crystal & system & method & remark & Fermi level above the 4H-SiC VBM at which charge states -1 and -2 have equal formation energy [eV] \\
\hline
Si vacancy with added 2 H near the interface of nitrided SiO2 on 4H-SiC(11-20) & 4H-SiC side, 2.2 Å from interface no. 1 & r²SCAN & one site in one model; the same calculation in HSE06 missed its lab check & 1.87 \\